cubic MgZrPdCu (F-43m) was studied in PBEsol, where its c44 equals 53.05 GPa, its Poisson's ratio ν_H in the Hill approximation equals 0.350, its v_L (polycrystal) equals 4.955 km/s, its isotropic aggregate V_S equals 2.382 km/s and its elastic Debye temperature θ_D equals 313.7 K.
Within PET-OMat-S (machine-learned potential), hexagonal RbAlPH (P6₃mc) is found to have a c44 of 20.76 GPa, a Poisson's ratio ν_H in the Hill approximation of 0.229, a v_L (polycrystal) of 4.949 km/s, an isotropic aggregate V_S of 2.935 km/s and an elastic Debye temperature θ_D of 344.6 K.
Within MACE-MPA-0+D3(BJ) (machine-learned potential), tetragonal MgZn₂HgTe₄ (I-4) is found to have a c44 of 23.50 GPa, a highest Γ-point phonon frequency of the simulation cell of 244.8 cm-1, a Poisson's ratio ν_H in the Hill approximation of 0.348, a v_L (polycrystal) of 3.401 km/s, an isotropic aggregate V_S of 1.643 km/s and an elastic Debye temperature θ_D of 174.4 K.
Within PET-MAD-S 1.6 (machine-learned potential), rhombohedral Pb₇S₆Te (R-3m) is found to have a c44 of 40.53 GPa and a Poisson's ratio ν_H in the Hill approximation of 0.291.
tetragonal CdIn₂SiAs₄ (I-42m) was studied in HSE06, where its c44 equals 44.05 GPa, its Poisson's ratio ν_H in the Hill approximation equals 0.270, its v_L (polycrystal) equals 4.421 km/s, its isotropic aggregate V_S equals 2.484 km/s and its elastic Debye temperature θ_D equals 277.3 K.
Within PET-OMat-S (machine-learned potential), PdZnIn4 (P4/mmm) is found to have a c44 of 21.34 GPa, a Poisson's ratio ν_H in the Hill approximation of 0.318, a v_L (polycrystal) of 3.113 km/s, an isotropic aggregate V_S of 1.608 km/s and an elastic Debye temperature θ_D of 187.0 K.
Within PET-OMat-S (machine-learned potential), tetragonal Mn₄RhCo₃ (I4/mmm) is found to have a c44 of 108.5 GPa, a Poisson's ratio ν_H in the Hill approximation of 0.310, a v_L (polycrystal) of 5.979 km/s, an isotropic aggregate V_S of 3.138 km/s and an elastic Debye temperature θ_D of 453.8 K.
Within PET-OMAD-S (machine-learned potential), rhombohedral Sn₂Ge₃SeTe₄ (R3m) is found to have a c44 of 34.58 GPa, a Poisson's ratio ν_H in the Hill approximation of 0.250, a v_L (polycrystal) of 3.271 km/s, an isotropic aggregate V_S of 1.889 km/s and an elastic Debye temperature θ_D of 208.1 K.
Within PBEsol, tetragonal Cs₂YbCl₄ (I4/mmm) is found to have a c44 of 5.20 GPa, a Poisson's ratio ν_H in the Hill approximation of 0.301, a v_L (polycrystal) of 2.928 km/s, an isotropic aggregate V_S of 1.562 km/s and an elastic Debye temperature θ_D of 160.8 K.
tetragonal CaCu₂Al₂ (P4/nmm) was studied in PET-OMAD-S (machine-learned potential), where its c44 equals 11.97 GPa, its Poisson's ratio ν_H in the Hill approximation equals 0.379, its v_L (polycrystal) equals 4.819 km/s, its isotropic aggregate V_S equals 2.126 km/s and its elastic Debye temperature θ_D equals 275.4 K.
Within MACE-MPA-0 (machine-learned potential), tetragonal Mg₃Sc₄Cu (P4/mmm) is found to have a c44 of 50.15 GPa, a Poisson's ratio ν_H in the Hill approximation of 0.300, a v_L (polycrystal) of 5.305 km/s, an isotropic aggregate V_S of 2.833 km/s and an elastic Debye temperature θ_D of 336.2 K.
tetragonal MgS (P4₂/mnm) was studied in HSE06, where its c44 equals 17.85 GPa and its Poisson's ratio ν_H in the Hill approximation equals 0.377.
trigonal CoPtCu₄ (P-3m1) was studied in EAM (force field), where its c44 equals 40.32 GPa, its Poisson's ratio ν_H in the Hill approximation equals 0.349, its v_L (polycrystal) equals 4.123 km/s, its isotropic aggregate V_S equals 1.987 km/s and its elastic Debye temperature θ_D equals 289.9 K.
tetragonal CaNi₄Ge₆ (I-42m) was studied in MACE-MPA-0 (machine-learned potential), where its c44 equals 45.47 GPa, its Poisson's ratio ν_H in the Hill approximation equals 0.341, its v_L (polycrystal) equals 4.701 km/s, its isotropic aggregate V_S equals 2.309 km/s and its elastic Debye temperature θ_D equals 305.9 K.
tetragonal Ta₈Pd (I4/mmm) was studied in EAM (force field), where its c44 equals 82.12 GPa, its Poisson's ratio ν_H in the Hill approximation equals 0.345, its v_L (polycrystal) equals 4.091 km/s, its isotropic aggregate V_S equals 1.989 km/s and its elastic Debye temperature θ_D equals 254.1 K.
BaSrZr2O6 (I-42m) was studied in rigid-ion Morse (force field), where its c44 equals 77.80 GPa, its Poisson's ratio ν_H in the Hill approximation equals 0.244, its v_L (polycrystal) equals 7.080 km/s, its isotropic aggregate V_S equals 4.121 km/s and its elastic Debye temperature θ_D equals 558.0 K.
Within MACE-MPA-0 (machine-learned potential), tetragonal Co₂NiAg (P4mm) is found to have a c44 of 80.96 GPa, a Poisson's ratio ν_H in the Hill approximation of 0.308, a v_L (polycrystal) of 5.091 km/s, an isotropic aggregate V_S of 2.683 km/s and an elastic Debye temperature θ_D of 381.6 K.
Within r2SCAN, rhombohedral Cs₂K₂ZnBi₂ (R-3m) is found to have a c44 of 3.65 GPa, a Poisson's ratio ν_H in the Hill approximation of 0.274, a v_L (polycrystal) of 2.154 km/s, an isotropic aggregate V_S of 1.203 km/s and an elastic Debye temperature θ_D of 108.5 K.
tetragonal LaTa₂Ir₂ (I4/mmm) was studied in PET-OMat-S (machine-learned potential), where its c44 equals 45.60 GPa and its Poisson's ratio ν_H in the Hill approximation equals 0.332.
Within PET-OMAD-S (machine-learned potential), tetragonal Zr₂WSi₂ (P4/mbm) is found to have a c44 of 117.2 GPa, a highest Γ-point phonon frequency of the simulation cell of 428.4 cm-1, a Poisson's ratio ν_H in the Hill approximation of 0.256, a v_L (polycrystal) of 5.858 km/s, an isotropic aggregate V_S of 3.353 km/s and an elastic Debye temperature θ_D of 434.2 K.
Within PET-OMat-S (machine-learned potential), NiSiP2 (P3m1) is found to have a c44 of 36.70 GPa, a Poisson's ratio ν_H in the Hill approximation of 0.327, a v_L (polycrystal) of 6.553 km/s, an isotropic aggregate V_S of 3.323 km/s and an elastic Debye temperature θ_D of 431.7 K.
Sn4S5 (I4/m) was studied in PET-OMAD-S (machine-learned potential), where its c44 equals 12.94 GPa, its Poisson's ratio ν_H in the Hill approximation equals 0.325, its v_L (polycrystal) equals 4.008 km/s, its isotropic aggregate V_S equals 2.039 km/s and its elastic Debye temperature θ_D equals 237.0 K.
Li2TeF6 (P-31m) was studied in PET-MAD-S 1.6 (machine-learned potential), where its c44 equals 48.35 GPa, its Poisson's ratio ν_H in the Hill approximation equals 0.251, its v_L (polycrystal) equals 5.040 km/s, its isotropic aggregate V_S equals 2.905 km/s and its elastic Debye temperature θ_D equals 426.7 K.
trigonal TaMo₂N₃ (P-31m) was studied in PET-MAD-S 1.6 (machine-learned potential), where its c44 equals 235.8 GPa, its Poisson's ratio ν_H in the Hill approximation equals 0.252, its v_L (polycrystal) equals 6.761 km/s, its isotropic aggregate V_S equals 3.894 km/s and its elastic Debye temperature θ_D equals 591.9 K.